Simulation summary

Compound, Case, Method, Remark, Result
clean Ir(111), "N atom (in C8H20N2Si; bonded to H, C and Si, and to Ir of the surface) of reacted SiH2(NHtBu)2 (split into C8H20N2Si (on Ir) and 2 × H (on Ir)), 0.63 nm⁻² coverage", r2SCAN ΔSCF on r2SCAN+rVV10 geometries, "its lab check passed, but had no case like this; other products may be lower", "E_B(N 1s) (E_F = 0, calibrated to one experimental line) 398.37 eV"
bare β-Si₃N₄ (0001) surface, "N atom (bonded to H and 2 Si, and to Si of the surface) of intact adsorbed SiMe3(NHSiMe3), 0.67 nm⁻² coverage", r2SCAN ΔSCF on r2SCAN+rVV10 geometries, "its lab check passed, but had no case like this; the surface is metastable, as it has a lower form; at best metastable, as a reacted form is lower", "E_B(N 1s) (adsorbate-free surface E_vac = 0, calibrated to one experimental line) 405.19 eV; N 1s binding energy shift relative to the substrate peak 2.55 eV; initial-state contribution to the N 1s core-level shift relative to the substrate peak 2.31 eV; final-state (screening) contribution to the N 1s binding energy shift from the substrate line 0.24 eV"